formula	case	functional	one third of the trace of the static dielectric tensor at fixed strain	lowest principal static dielectric constant at constant strain	intermediate principal clamped static permittivity ε^S	highest principal static relative permittivity at constant strain
yttrium and cerium co-doped monoclinic ZrO2 (P21/c) on 6.25% and 3.12% of cation sites respectively, with 1.56% of O sites vacant for charge compensation	relaxed lattice parameters and positions (zero stress), one Zr29Y2CeO63 SQS, no configurational averaging	GGA-PBEsol	21.1	17.9	21.9	23.5